We ran r2SCAN on silver tellurite (Ag2TeO3) [P21/c] and found that its density is 7.10 g/cm^3, its energy relative to competing phases is 35 meV per atom and its cohesive energy per atom is 3.39 eV/atom.